formula  system  functional  remark  result
gas-phase ligand-exchange TS for Sn(CH₃)₄ + Si₂H₆ → SnH(CH₃)₃ + CH₃SiH₂SiH₃  singlet path  ωB97X-D3(BJ)  -  imag. freq. (abs. value) 404 cm^-1; d(Sn–Si) of the additional bond between the reactants 2.86 Å; Mayer bond order of the extra tin–silicon bond connecting the two reactant fragments 0.27; net Hirshfeld charge on the first reactant moiety 0.22 e
the transition state of the gas-phase abstraction Hf(CH3O)4 + F → Hf(CH3O)3(HCHO) + HF  doublet path  ωB97X-D3(BJ)  -  imag. freq. (abs. value) 418 cm^-1; d(Hf–F) of the additional bond between the reactants 2.16 Å; Mayer bond order of the extra hafnium–fluorine bond connecting the two reactant fragments 0.48; net Hirshfeld charge on the first reactant moiety 0.21 e; spin density summed over the first reactant's atoms 0.90
transition state of the gas-phase ligand exchange MoCp2Cl2 + Al(CH3)3 → Mo(CH3)Cp2Cl + Al(CH3)2Cl  singlet path  ωB97X-D3(BJ)  spin-contaminated  imag. freq. (abs. value) 40 cm^-1; net Hirshfeld charge on the first reactant moiety 0.47 e; magnitude of the net spin population on the first reactant's atoms 0.00
first transition state in the aqueous cleavage of the Ga-O bond of Ga(OH)2(H2O)-OIn(OH)2(H2O) (a cluster model of an oxide of In, Ga, Zn or Sn, such as IGZO or ITO) by HF with H3O⁺  3 further explicit waters, etchant at 1 mol/L, its parts already together, a path on which the metal first binds the new group; at this point: Ga-F forms  B3LYP-D4/C-PCM  -  unsigned wavenumber of the imaginary mode 96 cm^-1; angle between the forming bond and the leaving-group bond 81 degrees
gas-phase TS for protolytic formation of SiBr₃OOH from SiBr₄ and H₂O₂ with release of HBr  singlet path  ωB97X-D3(BJ)  -  imag. freq. (abs. value) 357 cm^-1; net Hirshfeld charge on the first reactant moiety -0.14 e
transition state of the gas-phase abstraction Rh(EtCp)(CO)2 + NH2 → Rh(cyclo[C(CH2CH2)CHCHCHCH])(CO)2 + NH3  doublet path  ωB97X-D3(BJ)  -  imag. freq. (abs. value) 1843 cm^-1; net Hirshfeld charge on the first reactant moiety 0.06 e; spin density summed over the first reactant's atoms 0.49